LuOs₂Si₂ (space group I4/mmm) ((100) surface orientation, [010] transport direction, no grain boundaries, purely diffuse surface scattering) was studied in r2SCAN + a Boltzmann size-effect model (remark: not checked against measurements; its bulk resistivity comes from a calculation that missed its lab check), where its resistivity at 295 K for a film thickness of 5 nm equals 38.2 μΩ·cm, its resistivity at 295 K for a film thickness of 10 nm equals 29.9 μΩ·cm and its resistivity at 295 K for a film thickness of 20 nm equals 25.4 μΩ·cm.

Within r2SCAN + T-matrix and Boltzmann transport, a vacancy on Si's site in 3C-SiC (space group F-43m) (charge +2, no free-carrier scattering) (remark: this method missed its lab check on dopants that give free carriers; the defect's scattering is probably a little low; may not be converged in the phonon mesh; the change in the bonds probably reaches beyond the atoms calculated; rough, as it's largely extrapolated to long waves; rough, as its electronic state depends on the k-points; a lower structure may have been missed; this charge state may not be the stable one) is found to have a 300 K lattice thermal conductivity at a defect density of 1E21 cm-3 of 63.2 W m-1 K-1.

The reaction [C4H10O2Si]H* + HfCp(NMe2)3 → [C4H10O2Si]Hf(C5H5)(NMe2)2* + HNMe2 (HfCp(NMe2)3 = (cyclopentadienyl)tris(dimethylamido)hafnium) at a full inhibitor layer of butyltrihydroxysilane (bound by Si(nBu)(OH)3 + H* → SiC4H11O2* + H2O; 2.8 per nm²), less one molecule per cell, on amorphous SiO₂ with 4.1 OH/nm² (slab cell with a surface area of 1.45 nm²) was studied in HSE06-D3(BJ)//r2SCAN+rVV10 (remark: not checked against measurements; one patch of a glass that a learned potential made; the slab has a lower form), where its ETS − E(separated reactants) equals -0.99 eV, its ΔEr for forming the adsorbed products from the non-interacting reactants equals -1.94 eV and its overall energy change of reaction from isolated reactants to isolated products equals -1.47 eV.

Within transition-state theory on optB88-vdW//r2SCAN+rVV10, HfCl4 adsorbed on a full inhibitor layer of 2,2,6,6-tetramethyl-3,5-heptanedione (enol) (bound by Hthd → C11H19O2* + ½ H2; 1.3 per nm²), less one molecule per cell, on clean W(110) surface (slab cell with a surface area of 1.48 nm²) (remark: not checked against measurements; with estimated vibrations) is found to have an Arrhenius activation energy of molecular desorption at 250 °C of 2.89 eV, a log10 of the molecular desorption rate constant in s⁻¹ at 150 °C of -16.2, a log10 of the molecular desorption rate constant in s⁻¹ at 250 °C of -9.6 and a log10 of the molecular desorption rate constant in s⁻¹ at 350 °C of -5.1.

Within r2SCAN+rVV10, polar orthorhombic (Pca21) Hf0.5Zr0.5O2 with uncompensated vacancies on 1.56% of the O sites ((111) film at +2% biaxial strain, one quasi-random Hf16Zr16O63 cell) is found to have a density of 8.071 g/cm^3 and an effective infrared-active mode frequency of 289 1/cm.

Within r²SCAN, an O atom (bonded to 1 In and 3 Zn; 3.13 Å from the defect) at interstitial H (charge -1; as H on metal; nearest metals Zn at 1.7 Å, Zn at 1.7 Å, In at 2.7 Å, In at 3.0 Å and Zn at 3.0 Å) in a-In-Zn-O (cation ratio In:Zn = 1:5) (remark: not checked against measurements; a learned potential made the glass; usually not the lowest form at this charge; without the cell's charged background, about 0.2 eV higher per unit of positive charge; with the core hole its sign may differ) is found to have an initial-state chemical shift of the O 1s binding energy from its mean in the defect-free film of 0.14 eV and a change in the atom's initial-state O 1s binding energy on introducing the defect of 0.00 eV.

a-InZnO_x (In:Zn = 5:1) was studied in r²SCAN (remark: a learned potential made the glass), where its fraction of 3-fold coordinated O atoms equals 27 %, its fraction of 4-fold coordinated O atoms equals 71 % and its fraction of 5-fold coordinated O atoms equals 2 %.

Within HISS, near-interfacial oxygen vacancy in the SiO₂/Si(111) system (within a-SiO₂, 2.5 Å beyond interface 2, first shell of 2 Si) (remark: one site in one model; one charge is only metastable; the same calculation in HSE06 missed its lab check) is found to have a (+2/0) charge transition level above the Si VBM of -0.77 eV.

An O atom (bonded to 2 In and 1 Ga; to 3 In and 1 Ga without the defect; 2.46 Å from the defect) at an O vacancy (charge +2; the missing O was bonded to 4 In; nearest metals In at 2.3 Å, In at 2.3 Å, In at 2.6 Å, In at 2.6 Å and In at 3.3 Å) in amorphous In-Ga-Zn-O (In:Ga:Zn = 4:2:3) was studied in LAK on r2SCAN geometries (remark: such values missed their lab check; a learned potential made the glass; the sign means little, as η is near 1), where its nuclear quadrupole coupling constant C_Q of ¹⁷O equals -3.91 MHz.

The reaction Si-CH3 + HF → Si-F + CH4 of one molecule with one Si-CH3 bond in OSG network (SiCOH) of composition Si₂₂C₂₂O₃₃H₆₆ with as many CH3 groups as silicon atoms (at one 1.86 Å bond picked for a low transition state, with the attacked Si bonded to 2 O and 2 C, and the leaving C to 3 H and 1 Si at angles of 110°, 111° and 112° to the bond, before the molecule comes) was studied in r2SCAN+rVV10 (remark: the glass is a bond-switching model), where its Bader charge on the attacked Si atom equals 3.04 e and its Bader charge on the leaving C atom equals -0.75 e.

monolayer WS2 on a polar monolayer of α-In2Se3-type Al2Se3 (2×2 on √3×√3 cells, rotated by 30°, the polar layer strained to fit, the polar layer's dipole away from WS2, which lies on its sixfold side) was studied in rev-vdW-DF2 (remark: not checked against measurements), where its energy of the valence band top measured from the vacuum level above equals -5.942 eV and its vacuum-aligned CBM (top-side vacuum reference) equals -4.979 eV.

An H atom (neighbours In at 1.77 Å (which has 3 O), In at 2.04 Å (5 O); nearest O at 2.48 and 2.78 Å) at an O vacancy holding two H (charge +2; as one H on metal and a hydroxyl; the missing O was bonded to 3 In; nearest metals In at 1.8 Å, In at 2.3 Å, In at 2.3 Å, In at 3.2 Å and In at 3.6 Å) in amorphous In-Ga-Zn-O (In:Ga:Zn = 10:1:1) was studied in r²SCAN (remark: such values missed their lab check, which had only other elements; a learned potential made the glass), where its ²H quadrupole coupling C_Q (eQV_zz/h) equals 0.067 MHz and its quadrupole asymmetry parameter η equals 0.32.

Within r2SCAN-D4//ωB97X-D3(BJ), the gas-phase electron-impact dissociative ionization AcOH + e⁻ → OAc⁺ (rearranged) + H + 2e⁻ (parent molecule: acetic acid) is found to have a thermochemical onset at 0 K of 12.26 eV.

Within transition-state theory on optB88-vdW//r2SCAN+rVV10 (no better than guessing on published processes), the initial uptake of bis(cyclopentadienyl)dihydridomolybdenum with no inhibitor on bare C54-TiSi2(001) versus amorphous SiO2 with 4.1 OH per nm² (precursor at 10 Pa) (remark: r2SCAN+rVV10 missed its lab check on sticking probabilities; first steps on ideal surfaces, not a film's selectivity; one patch of a glass that a learned potential made; the slab has a lower form; this approach missed its lab check on selectivity; uptake on SiO2 may be too high; uptake on TiSi2(001) may be too high) is found to have a log₁₀ of the uptake-rate ratio of TiSi₂(001) to SiO₂ at 350 °C of 3.4.

Mo in place of one Ir atom 1.8 Å below the Ir(100) surface was studied in rev-vdW-DF2 (remark: this method missed its lab check on pure metals; the real surface reconstructs, unlike this one), where its formation energy of substitutional Mo on the Ir site (referenced to the elemental solids) equals -1.41 eV and its seg. energy (ref. like site at depth 3.8 Å, negative favors this site) equals -0.43 eV.

O-deficient, Er-doped monoclinic ZrO₂ (P21/c), 6.25% of cation sites holding Er and 1.56% of O sites empty for charge neutrality (zero stress, one Zr₃₀Er₂O₆₃ special quasirandom structure (SQS)) was studied in GGA-PBEsol (remark: not checked against measurements), where its shortest axis of the pseudocubic unit cell equals 5.160 Å, its intermediate axis length of the pseudocubic unit cell equals 5.213 Å and its longest pseudocubic lattice parameter equals 5.318 Å.